DFT results

formula; symmetry; system; method; remark; surface energy per unit area [J/m^2]
(211)-oriented Tl8Al6Si6O24ClF surface; P23, #195; -; DFT (r2SCAN); may be polar; 1.09
(131)-oriented Hf3C2N surface; C2/m, #12; -; DFT (r2SCAN); -; 1.77
(100)-oriented BaSr7Ga4Nb4O24 surface; P-43m, #215; -; DFT (r2SCAN); -; 1.24
(010)-oriented HfZr5N8 surface; Cm, #8; -; DFT (r2SCAN); -; 2.84
(112)-oriented CoNi5Si2 surface; P4/mmm, #123; -; DFT (r2SCAN); -; 2.09
(0001)-oriented RbSnBi surface; P6_3mc, #186; -; DFT (r2SCAN); -; 0.33
BiInSe2; P4/mmm; (101) surface; r2SCAN+rVV10; -; 0.22
Y3NiRh2; Cmcm; (113) surface, no spin; DFT (r2SCAN); -; 1.21
(11-20)-oriented MnCo3 surface; P6_3/mmc, #194; -; DFT (r2SCAN); perhaps lowered by a distortion; 1.27
(10-10)-oriented Sc6Os6Ge3SiB2 surface; P-6, #174; -; DFT (r2SCAN); -; 2.16
(120)-oriented Cd4OS3 surface; Pmn2_1, #31; -; DFT (r2SCAN); -; 0.47
AlSiCN; P3m1; (10-13) surface; r2SCAN+rVV10; may be polar; 3.27